Compound	Symmetry	Case	Method	Remark	Result
trigonal rubidium lithium iridium bromide Rb₂LiIrBr₆	P3̄m1	under biaxial strain of +1.2% in the (112̄0) plane	DFT (r2SCAN)	-	volume 31 Å³ per atom
monoclinic manganese bismuth iodide Mn₃BiI₃	Pm	cell parameters taken from Zn₃BiI₃	HSE12s	doubtful	calculated band gap 0.6 eV
tetragonal hafnium zirconium vanadium nitride HfZr₂VN₄	I4/mmm	cell parameters taken from HfZr₂NbN₄	hybrid DFT (HSE06)	-	density of states within about 0.2 eV of the Fermi level 0.253 states/eV per atom; spin polarisation near the Fermi level 13.85 %; largest spin moment on one atom 2.125 μB
Ga3GeCN3	Pm	-	r2SCAN+D3(BJ)-ATM	-	formation energy -0.4 eV per atom
L12 Pd₃Pt	-	-	DFT (PBEsol)	-	lowest optical phonon at the zone centre (negative if imaginary) 141.5 cm⁻¹
tetragonal intermetallic RuIn₃	P4₂/mnm	under biaxial strain of +1% in the (110) plane	DFT (PBEsol)	-	lowest optical phonon at the zone centre (negative if imaginary) 46.28 cm⁻¹
BaSbAs	P3m1	-	optB88-vdW	-	formation energy -0.8 eV per atom
D022 NbPd3	I4/mmm	-1.5% biaxial strain in the (110) plane	DFT (PBEsol)	-	density of states within about 0.2 eV of the Fermi level 0.462 states/eV per atom; mean Fermi velocity 4.600 10⁵ m/s; energy relative to the unstrained cell 8.989 meV/atom; mean in-plane stress, positive in tension -6.483 GPa
MgIn2GeN4	I-42m	-	hybrid DFT (HSE06)	-	volume 14 Å³ per atom
trigonal scandium hafnium nitride Sc₂HfN₃	P3̄m1	-	DFT (PBEsol)	-	resistivity at 300 K 12 μΩ cm
cubic intermetallic V₆NiPt	Pm3̄	-	WC	doubtful: it includes the strain energy of another functional's geometry	formation energy -0.3 eV per atom
trigonal Ta₂Hf₂CN₃	P3m1	-	SG4	-	formation energy -1.3 eV per atom
hexagonal intermetallic WAu₃	P6₃/mmc	-	DFT (r2SCAN)	-	volume 17 Å³ per atom
cubic SrCl₂	-	-4.5% biaxial strain parallel to (001), zero out-of-plane strain	DFT (PBEsol)	-	mean distance to the nearest neighbour 2.905 Å; shortest distance from Cl to its first shell of neighbours 2.905 Å; longest distance from Cl to its first shell of neighbours 2.905 Å
tetragonal AlBP₂	P4̄m2	-1.5% uniaxial deformation along [110]	r2SCAN+D3(BJ)	-	volume 16 Å³ per atom
hexagonal Sr₃Na₃AsSb₂	P6̄2m	at 4.5 GPa	hybrid DFT (HSE06)	without LO-TO splitting	highest zone-center phonon frequency 232 cm⁻¹